{"compound": "rock-salt PbSe", "method": "CHGNet 0.3.0 (machine-learned potential)", "B_0 [GPa]": 34, "measured": "bulk modulus = 48.5 GPa"}